1. amorphous GaZnO_x (Ga/Zn = 1/2), O atom (bonded to 1 Ga and 2 Zn; 3.41 Å from the defect) at an O vacancy holding one H (charge +1; as H on metal; the missing O was bonded to 1 Ga and 3 Zn; nearest metals Ga at 1.7 Å, Zn at 2.2 Å, Zn at 2.3 Å, Zn at 2.6 Å and Zn at 3.4 Å): LAK on r²SCAN geometries (remark: such values missed their lab check; a learned potential made the glass) ¹⁷O quadrupole coupling C_Q (eQV_zz/h) 4.36 MHz
2. gas-phase reaction Mo(MeCp)(CO)2(NO) + Si(NH2)4 → Mo(NHSi(NH2)3)(CO)2(NO) + MeCpH, second reactant: a molecular model of an amino group; surface modeled: silicon nitride; MeCpH: 1-methylcyclopentadiene: PW6B95-D3(BJ)//ωB97X-D3(BJ) (remark: not checked against measurements; the new group bends back onto the metal, which a surface may not allow) enthalpy of reaction at 298 K 103.3 kJ mol⁻¹
3. wurtzite AlN (P6<sub>3</sub>mc, No. 186), calcium–germanium defect pair (Ca<sub>Al</sub>–Ge<sub>Al</sub>), charge +1, spin 1/2, about C1 symmetry, nucleus: N with 4 Al at 1.86 to 1.91 Å, 2.79 Å from the atom with the most spin: HSE06 nitrogen-14 hyperfine interaction tensor eigenvalue closest to zero 0.48 MHz, principal component of A(¹⁴N) with the second-largest magnitude 0.49 MHz, ¹⁴N hyperfine A-tensor eigenvalue with the largest absolute value 10.1 MHz, core polarisation term of the ¹⁴N isotropic HFCC -3.04 MHz
4. hexagonal La<sub>2</sub>O<sub>3</sub> (P-3m1, No. 164), germanium–silicon defect pair (Ge<sub>La</sub>–Si<sub>La</sub>), charge +1, spin 1/2, about C1 symmetry, nucleus: Si with 4 O at 1.64 to 1.67 Å and 2 La at 3.24 to 3.25 Å, part of the defect, 3.73 Å from the atom with the most spin: r²SCAN on HSE06 geometries (remark: this charge is never the stable one; the isotropic part lacks core polarization) isotropic ²⁹Si hyperfine parameter A<sub>iso</sub> -0.36 MHz, anisotropic HF interaction constant b for ²⁹Si (defined by A∥ = a + 2b) -0.37 MHz
5. an O vacancy near the interface of amorphous Al2O3 on β-Ga2O3(-201), 3.7 Å into the amorphous Al2O3 from interface 1, at a site bonded to 3 Al: HISS (remark: one site in one model; a metastable level in HSE06; a lower structure may be missing; the same calculation in HSE06 missed its lab check) (+2/+1) charge transition level above the VBM of β-Ga<sub>2</sub>O<sub>3</sub> 5.13 eV
6. bixbyite In<sub>2</sub>O<sub>3</sub>, hafnium–nitrogen defect pair (Hf<sub>In</sub>–N<sub>O</sub>), lowest formation energy configuration for each q: DD-r²SCAN (remark: not checked against measurements) lowest principal elastic dipole moment at charge 0 (positive sign: defect expands the lattice) 0.3 eV, intermediate principal elastic dipole component, charge 0 (sign convention: positive = expansive) 0.7 eV, maximum eigenvalue of the elastic dipole tensor P<sub>ij</sub> for q = 0 (positive = expansive) 1.9 eV
7. diffusion of the pair of substitutional Si and a vacancy on Al sites along the Σ3 (112)[1-10] symmetric tilt grain boundary in L12 Al3Sc: r2SCAN (remark: not checked against measurements) migration energy along [1-10] 1.37 eV, migration energy along [11-1] 1.57 eV, migration barrier along the easiest direction, referenced to bulk 0.20 eV, migration barrier in the easiest direction minus the bulk's, plus the segregation energy -0.74 eV
8. the reaction CH3CH2CH2C* → CH3CH2CHC* + H* on Ni/Si-terminated NiSi(010) (axes b < a < c): optB88-vdW//rev-vdW-DF2 (remark: not checked against measurements) reaction energy for separately adsorbed reactants and products -0.18 eV
9. AlCl2 adsorbed on Rh(100): optB88-vdW//rev-vdW-DF2 (remark: the same calculation in rev-vdW-DF2 missed its lab check; some starts fell apart, so it may be short-lived) formation energy relative to Al(s), HCl(g) and H<sub>2</sub>(g) -4.50 eV
10. hydroxylated m-HfO<sub>2</sub>(-111) with terminal and bridging OH coverages of 2.3 and 2.3 nm⁻², surface Hf atom (bonded to 6 O, and to O of the adsorbate; 1.9 Å below the adsorbate-free surface's top heavy atom) beside the adsorbed product of the step O-W(NtBu)2(NMe2)* + H2O → O-W(NtBu)2(OH)* + HNMe2 (earlier: W(NtBu)2(NMe2)2 binds at O-H and loses NMe2 as HNMe2), adsorbed at a surface density of 0.76 × 10¹⁴ per cm²: PBEsol ΔSCF on r²SCAN+rVV10 geometries (remark: its lab check passed, but had no case like this; the product may have lower forms; less sure for a transition metal in a compound) ΔE<sub>B</sub>(Hf 4f7/2) relative to the substrate line -0.06 eV
11. GaF3(01-12) with one added GaF3 unit, reaction Ga(NH3)* + 3 F* → GaF3(NH3)(g) at the added Ga atom (originally bonded to 6 F), 2.01 nm² cell: r²SCAN+rVV10 (remark: not checked against measurements) ΔE<sub>des</sub> of the etch product 3.05 eV
12. gas-phase dissociative electron attachment e⁻ + MnCp(C2Me2)(CO) → MnCp(C2Me2)⁻ + CO, C2Me2: 2-butyne: ωB97M-V//ωB97X-D3(BJ) (remark: not checked against measurements; far from the other functionals; a ground state's spin is unsure) thermodynamic threshold energy at 0 K 0.18 eV
13. gaseous Hf(OMe)4(OMe2), name: (dimethyl ether)tetramethoxohafnium: G0W0@ωB97X-D3(BJ)//ωB97X-D3(BJ) (remark: not checked against measurements) binding energy of occupied level 1 counted down from the HOMO, degenerate levels counted once 9.6 eV, binding energy of occupied level 2 counted down from the HOMO, degenerate levels counted once 10.3 eV, binding energy of occupied level 3 counted down from the HOMO, degenerate levels counted once 10.6 eV, binding energy of occupied level 4 counted down from the HOMO, degenerate levels counted once 11.3 eV, binding energy of occupied level 5 counted down from the HOMO, degenerate levels counted once 13.1 eV, binding energy of occupied level 6 counted down from the HOMO, degenerate levels counted once 13.9 eV
14. α-Ga<sub>2</sub>O<sub>3</sub> in space group R-3c with Ta on 1.56% of its Ga sites, N(Ta) = 6.5×10²⁰ cm⁻³, periodic array of neutral dopants, undoped r2SCAN lattice, site symmetry 1, no SOC: LAK on r²SCAN geometries (remark: the same calculation in HSE06 missed its lab check; another form is close in energy, and other methods may prefer it) rigid-band conductivity effective mass of the pure host at the same free-electron density 0.377 m0, unscreened plasma energy of the undoped host in the rigid-band approximation at the same electron concentration 1.54 eV
15. α-Al<sub>2</sub>O<sub>3</sub>, carbon–yttrium defect pair (C<sub>O</sub>–Y<sub>Al</sub>), charge +1, spin 1/2, about C1 symmetry, nucleus: Al with 5 O at 1.84 to 1.99 Å and 1 C at 1.98 Å, 1.98 Å from the atom with the most spin: HSE06 (remark: a lower, rearranged state exists; the isotropic part lacks core polarization) smallest-magnitude principal value of the ²⁷Al hyperfine tensor -32.4 MHz, intermediate-magnitude principal value of the ²⁷Al hyperfine tensor -33.8 MHz, aluminum-27 A-tensor principal value with the largest magnitude -35.0 MHz
16. reaction Si2H6* → 2 SiH3* on Ru/Si-terminated CsCl-type RuSi(110) precovered with 3.1 PF3 per nm², A = 0.97 nm²: harmonic transition-state theory on r²SCAN+rVV10//rev-vdW-DF2 (remark: the same calculation in rev-vdW-DF2 missed its lab check on clean surfaces' barriers; an adsorbate has partly split; it may split as it lands; the barrier may be too low, as DFT didn't follow the whole path) log10 of the forward rate constant in s⁻¹ at 200 °C 1.2, log10 of the forward rate constant in s⁻¹ at 300 °C 3.2, log10 of the forward rate constant in s⁻¹ at 400 °C 4.6